Crystal; Space group; Case; Functional; Result
monoclinic ordered Ga0.5In0.5P; C2/m, monoclinic; -; PBE; "unit-cell edge length a 6.550 angstrom; b-axis lattice constant 3.772 angstrom; unit cell dimension c 6.588 angstrom"
monoclinic ordered Sb2S1.5Te1.5; Cm, monoclinic; -; PBE+D3; harmonic mean of the directional hole effective masses 0.253 m0
α-gallium trifluoride; -; Hg_Ga, 1 in 8; r2SCAN; "total spin moment per cell 1 Bohr magnetons; largest on-site spin moment 0.318 Bohr magnetons"
trigonal SrZn2As2 (strontium zinc arsenide); P-3m1, trigonal; -; CHGNet 0.3.0 (machine-learned potential); volume per atom 23.3 A^3/atom